Calculated properties

A Sr vacancy defect in orthorhombic AlTbSr<sub>2</sub>Se<sub>5</sub> [#36] (site 4a at 0 0.12 0) was studied in r²SCAN+rVV10 with HSE06 band edges (remark: further charges may be stable), where its unpaired electron count at charge +2 equals 0.00, its unpaired electron count at charge -1 equals 1 and its unpaired electron count at charge -2 equals 0.00.